First-principles data

Crystal & Symmetry & Theory & r.m.s. amplitude of thermal vibration of Sn along the c-axis at T = 298 K [Å] & Root mean square atomic displacement (Sn, ⊥ c, 298 K) [Å] \\
\hline
La-Ni-Pd-Sn compound La3NiPd2Sn3 & P-62m, #189 & r2SCAN & 0.087 & 0.083 \\